crystal; space group; system; method; remark; result
alpha-TeO2; P41212; (101) surface, 8.1 Å film; HSE06; doubtful: it includes the strain energy of another functional's geometry; surface energy 0.3 J/m²
Na3Ca2BiO6; Fddd; -; HSE06; -; "calculated widest gap near the Fermi level 3.318 eV; calculated gap between filled and empty levels 3.291 eV"
LiRhGa2; Fm-3m, cubic; V_Rh⁰, calculated in a cell of 64 atoms; LDA; -; density of states within about 0.4 eV of the Fermi level 0.360 states/eV per atom
MnS2O6F2; P-3; neutral S vacancy, 33-atom cell, from the pure elements; rVV10; doubtful; formation energy 7.2 eV
TiWSi4 (100); C2/m, monoclinic; 13.6 Å slab; LDA; -; work function 4.7 eV
Fe3Co; P4/nmm, tetragonal; V_Fe⁰ (site 1 of 3), 32-atom supercell, Co-rich conditions; PBEsol; -; formation energy 2.3 eV
PbSn4S5 (100); I4, tetragonal; 18.3 Å slab; r2SCAN; -; electron affinity 3.3 eV
Ba2SiSe3S; P2_1, monoclinic; -; r2SCAN; doubtful; hole mass (harmonic mean over directions) 0.973 m_e